Simulation summary

IrPtCuGa (F-43m) by PBEsol → ΘD (elastic) 295.0 K
K4CdAs2 (R-3m) by PBEsol → ΘD (elastic) 170.5 K
KSnBr3 (R3c) by vdW-DF-cx → ΘD (elastic) 102.8 K
ScTlGeI6 (P312) by PBEsol → ΘD (elastic) 108.8 K
Ti6C5 (C2/m) by PBEsol → ΘD (elastic) 886.0 K
SrMgTe2 (R-3m) by PBEsol → ΘD (elastic) 228.7 K
NaGaSnO4 (I-4) by PBEsol → ΘD (elastic) 277.5 K
NbRuRhAl (I-4m2) by HSE06 → ΘD (elastic) 472.9 K